| formula | symmetry | system | method | result |
|---|---|---|---|---|
| RhTa11N12 | C2 | (11-1) surface | r²SCAN | surface energy σ 2.27 J/m² |
| MgY3 | P63/mmc, no. 194 | neutral vacant yttrium site (Va_Y), Y-rich chemical potentials | r²SCAN | defect formation enthalpy ΔH_f 1.48 eV |
| YLa3O6 | R-3, no. 148 | - | HSE06, of the electrons alone, at long wavelengths | refractive index anisotropy (Δn) 0.024; optical refractive index 1.925 |
| Ta3Hf2Ge4 | P21/c, no. 14 | (100) surface | BEEF-vdW, on RPBE's structures | H adsorption energy (BEEF-vdW) -0.70 eV |
| SnTi7Ca32N32 | P1, no. 1 | - | r²SCANh | volumetric mass density 3.20 g/cm³; energy above the convex hull of competing phases 1 meV per atom |
| NbTi3N4 | Pm-3m, no. 221 | dilute solid solution of platinum | r²SCAN | Pt solution enthalpy 3.50 eV; solution energy of Pt referenced to its chemical potential at saturation 4.26 eV; lattice volume change per dissolved platinum atom 14.5 Å^3 |
| AuCu3-type Pt3Nd | - | - | LDA | ΔH_f -0.83 eV/atom |
| ScRbSe2 | R-3m, no. 166 | - | HSE06 | calculated min. direct gap 3.12 eV; calculated E_g (with SOC) 2.13 eV |
| NiSi3P4 | I-42m, no. 121 | - | the study of doping limits (r²SCAN+rVV10, against HSE06's band edges) | CBM energy minus n-type Fermi-level pinning energy -0.29 eV; E_F − E_V at the p-type doping limit -0.93 eV |
| tricalcium tungstate (Ca3WO6) | R3, no. 146 | - | HSE06 | calculated min. direct gap 5.09 eV |
| Mo2W5Ta5 | C2/m, no. 12 | - | r²SCAN | shear elastic modulus 100 GPa; Young's modulus (Y) 265 GPa |
| Zr9C4O2 | P-3c1, no. 165 | (10-12) surface | r²SCAN | surface energy σ 1.88 J/m² |